r2SCAN ΔSCF run on amorphous indium zinc oxide with an atomic In:Zn ratio of 2:1, Zn atom (neighbours O at 1.91, 1.92, 1.93 and 2.16 Å; nearest metal Zn at 2.71 Å; 2.91 Å from the defect) at an O vacancy (charge +2; the missing O was bonded to 3 In and 1 Zn; nearest metals In at 2.3 Å, In at 2.5 Å, In at 2.6 Å, In at 2.8 Å and Zn at 2.9 Å) (remark: not checked against measurements; a learned potential made the glass; includes a lasting rearrangement of the glass; without the cell's charged background, about 0.2 eV higher per unit of positive charge) finished: Zn 2p core-level binding energy shift relative to the Zn average in the defect-free film = 0.10 eV
LAK ΔSCF on r2SCAN geometries run on amorphous InGaZnO_x (In/Ga/Zn molar ratio 2/1/3), Zn atom (neighbours O at 1.97, 2.02 and 2.04 Å; H at 1.70 Å; nearest metal Zn at 2.99 Å; 1.7 Å from the defect) at two interstitial H from a split H2 (charge 0; as one H on metal and a hydroxyl; the metals nearest to either H are Zn at 1.7 Å, Zn at 1.8 Å, Zn at 2.2 Å, In at 2.6 Å and In at 2.8 Å) (remark: not checked against measurements; a learned potential made the glass) finished: Zn 2p core-level binding energy shift relative to the Zn average in the defect-free film = 0.15 eV
HSE06 ΔSCF run on amorphous SiO2 on an amorphous InGaZnO4 substrate (structural model 2), Zn atom (bonded to 4 O at 1.86 to 2.21 Å; 2.7 Å from the defect's centre; 1.2 Å into the amorphous InGaZnO4 from the interface) at an O vacancy with added N (charge +5; 2.8 Å into the amorphous InGaZnO4 from the interface) in a stack (remark: atoms' shifts narrowly missed their lab check; one small model of the interface; includes a wider rearrangement of the stack; an unsure alignment; atoms move off their sites; the defect has rebonded away from its first site) finished: Zn 2p binding energy shift relative to the average inside the defect-free amorphous InGaZnO4 = 1.87 eV
HSE06 ΔSCF on r2SCAN geometries run on zinc-blende ZnSe (F-43m, No. 216), vacancy on the Se sublattice next to substitutional In on the Zn site, charge +1, atom: Zn with 3 Se at 2.38 to 2.39 Å, 2.8 Å from the defect (remark: such values missed their lab check, which had only other elements) finished: Zn 2p XPS chemical shift relative to the defect-free host = 0.81 eV
HSE06 ΔSCF on r2SCAN geometries run on amorphous InGaZnO_x (In/Ga/Zn molar ratio 1/4/1), Zn atom (with a share of the trapped electrons; neighbours O at 1.98, 2.00 and 2.12 Å; nearest metal Ga at 2.47 Å; 1.71 Å from the defect) at an O vacancy (charge 0; the missing O was bonded to 1 In, 2 Ga and 1 Zn; nearest metals Ga at 1.5 Å, Zn at 1.7 Å, Ga at 2.3 Å, In at 2.3 Å and Ga at 3.5 Å) (remark: not checked against measurements; a learned potential made the glass) finished: Zn 2p core-level binding energy shift relative to the Zn average in the defect-free film = -0.43 eV
LAK ΔSCF on r2SCAN geometries run on amorphous InGaZnO_x (In/Ga/Zn molar ratio 1/1/2), Zn atom (neighbours O at 1.99, 2.00 and 2.01 Å; H at 1.60 Å; nearest metal Zn at 2.66 Å; 1.6 Å from the defect) at interstitial H (charge -1; as H on metal; nearest metals Zn at 1.6 Å, Zn at 1.9 Å, Ga at 2.5 Å, Zn at 2.6 Å and Ga at 3.0 Å) (remark: not checked against measurements; a learned potential made the glass; usually not the lowest form at this charge; without the cell's charged background, about 0.2 eV higher per unit of positive charge) finished: Zn 2p core-level binding energy shift relative to the Zn average in the defect-free film = -0.01 eV
HSE06 ΔSCF on r2SCAN geometries run on amorphous In-Ga-Zn oxide (In:Ga:Zn = 2:1:2), Zn atom (neighbours O at 1.95, 1.95, 2.01 and 2.08 Å; nearest metal Zn at 3.18 Å; 2.48 Å from the defect) at interstitial H (charge +1; as a hydroxyl; nearest metals Zn at 2.5 Å, Zn at 2.5 Å, Ga at 2.5 Å, In at 2.7 Å and In at 3.2 Å) (remark: not checked against measurements; a learned potential made the glass; without the cell's charged background, about 0.2 eV higher per unit of positive charge) finished: Zn 2p core-level binding energy shift relative to the Zn average in the defect-free film = 0.50 eV
LAK ΔSCF on r2SCAN geometries run on amorphous InGaZnO_x (In/Ga/Zn molar ratio 5/1/6), Zn atom (neighbours O at 1.95, 1.97 and 1.98 Å; H at 1.66 Å; nearest metal Zn at 2.92 Å; 1.66 Å from the defect) at an O vacancy holding two H (charge +2; as one H on metal and a hydroxyl; the missing O was bonded to 1 In and 2 Zn; nearest metals Zn at 1.9 Å, Zn at 2.0 Å, In at 2.2 Å, Zn at 2.7 Å and Zn at 3.1 Å) (remark: not checked against measurements; a learned potential made the glass; without the cell's charged background, about 0.2 eV higher per unit of positive charge) finished: Zn 2p core-level binding energy shift relative to the Zn average in the defect-free film = 0.06 eV
HSE06 ΔSCF on r2SCAN geometries run on amorphous indium zinc oxide with an atomic In:Zn ratio of 1:1, Zn atom (neighbours O at 2.01, 2.01 and 2.04 Å; H at 1.68 Å; nearest metal Zn at 2.79 Å; 1.68 Å from the defect) at an O vacancy holding one H (charge +1; as H on metal; the missing O was bonded to 2 In and 2 Zn; nearest metals Zn at 1.9 Å, In at 2.1 Å, Zn at 2.6 Å, In at 3.0 Å and In at 3.6 Å) (remark: not checked against measurements; a learned potential made the glass; without the cell's charged background, about 0.2 eV higher per unit of positive charge) finished: Zn 2p core-level binding energy shift relative to the Zn average in the defect-free film = 0.13 eV
r2SCAN ΔSCF run on CuAu-I ordered InGaAs2 (P-4m2, No. 115), vacancy on the As sublattice next to substitutional Zn on the Ga site, In and Ga in alternate (001) planes (the real alloy is mostly random), charge +2, atom: Zn with 3 As at 2.39 to 2.40 Å, part of the defect (remark: such values missed their lab check, which had only other elements; one k-point can split like atoms by about 0.3 eV) finished: Zn 2p core-level shift with respect to Zn_Ga in the -1 charge state = 1.09 eV, initial-state term of ΔEB(Zn 2p) (reference: Zn on the Ga site, defect charge -1) = 1.00 eV, final-state screening term in ΔEB(Zn 2p) relative to Zn_Ga(q = -1) = 0.09 eV
HSE06 ΔSCF on r2SCAN geometries run on InGaZnO4 in the amorphous phase, nearest metal to an H on metal at interstitial H (charge -1) (remark: not checked against measurements; a learned potential made the glass; without the cell's charged background, about 0.2 eV higher per unit of positive charge; some sites include a lasting rearrangement of the glass; most sites probably have a lower form) finished: ΔEB(Zn 2p) relative to the Zn average in the defect-free film (minimum of 31 Zn sites) = -0.62 eV, Zn 2p binding energy minus its mean over Zn atoms in the defect-free film, highest of 31 sites where the atom in question is Zn = 0.49 eV, ΔEB(Zn 2p) averaged over the 19 sites with a first coordination shell of 3 O and 1 H, measured from the mean Zn value in the film without defects = 0.01 eV
LAK ΔSCF on r2SCAN geometries run on amorphous InGaZnO_x (In/Ga/Zn molar ratio 1/1/4), metal atom (of those within 4 Å) whose 1s level changes most at an O vacancy (charge +2) (remark: not checked against measurements; a learned potential made the glass; without the cell's charged background, about 0.2 eV higher per unit of positive charge; some sites include a lasting rearrangement of the glass) finished: mean Zn 2p binding energy of the 13 sites bound to 3 O minus that of all Zn atoms in the defect-free film = 0.80 eV
LAK ΔSCF on r2SCAN geometries run on amorphous indium zinc oxide with an atomic In:Zn ratio of 1:2, Zn atom (neighbours O at 1.94, 1.99, 2.01 and 2.41 Å; H at 1.63 Å; nearest metal In at 2.95 Å; 1.63 Å from the defect) at an O vacancy with one H 2.6 Å away (charge -1; as H on metal; the missing O was bonded to 2 In and 1 Zn; the metals nearest to the vacant site are Zn at 1.7 Å, In at 1.7 Å, In at 1.9 Å, In at 3.2 Å and Zn at 3.7 Å) (remark: not checked against measurements; a learned potential made the glass; metals trap two of the electrons, and in HSE06 such forms are almost never as stable as charge +1; without the cell's charged background, about 0.2 eV higher per unit of positive charge) finished: Zn 2p core-level binding energy shift relative to the Zn average in the defect-free film = -0.02 eV
HSE06 ΔSCF on r2SCAN geometries run on amorphous gallium zinc oxide with an atomic Ga:Zn ratio of 1:2, Zn atom (neighbours O at 1.91, 1.97, 2.00 and 2.13 Å; nearest metal Zn at 2.86 Å; 3.69 Å from the defect) at an O vacancy (charge +2; the missing O was bonded to 1 Ga and 3 Zn; nearest metals Zn at 2.3 Å, Zn at 2.8 Å, Zn at 3.3 Å, Zn at 3.3 Å and Zn at 3.6 Å) (remark: not checked against measurements; a learned potential made the glass; includes a lasting rearrangement of the glass; without the cell's charged background, about 0.2 eV higher per unit of positive charge) finished: Zn 2p core-level binding energy shift relative to the Zn average in the defect-free film = -0.52 eV
HSE06 ΔSCF on r2SCAN geometries run on amorphous In-Ga-Zn oxide (In:Ga:Zn = 1:3:2), Zn atom (with a share of the trapped electrons; neighbours O at 1.94 and 1.98 Å; nearest metal Ga at 2.43 Å; 1.22 Å from the defect) at an O vacancy with one H 3.9 Å away (charge -1; as H on metal; the missing O was bonded to 2 Ga and 1 Zn; the metals nearest to the vacant site are Zn at 1.2 Å, Ga at 1.8 Å, Ga at 2.2 Å, Zn at 3.1 Å and Zn at 3.6 Å) (remark: not checked against measurements; a learned potential made the glass; metals trap two of the electrons, and in HSE06 such forms are almost never as stable as charge +1; includes a lasting rearrangement of the glass; without the cell's charged background, about 0.2 eV higher per unit of positive charge) finished: Zn 2p core-level binding energy shift relative to the Zn average in the defect-free film = 0.35 eV
PBEsol ΔSCF on HSE06 geometries run on a-HfO2/a-InGaZn4O7 stack, Zn atom (bonded to 3 O at 1.97 to 2.06 Å and 1 Zn at 2.79 Å; 1.8 Å from the defect's centre; 5.6 Å into the amorphous InGaZn4O7 from the interface) at an O vacancy (charge 0; 5.5 Å into the amorphous InGaZn4O7 from the interface) in a stack (remark: atoms' shifts narrowly missed their lab check; one small model of the interface) finished: Zn 2p binding energy shift relative to the average inside the defect-free amorphous InGaZn4O7 = -0.06 eV, initial-state (IS) core-level shift ΔEIS of Zn 2p, with the mean binding energy inside the defect-free amorphous InGaZn4O7 taken as zero = 0.54 eV, screening contribution to the Zn 2p binding-energy shift with respect to the average inside the a-InGaZn4O7 without the defect = -0.60 eV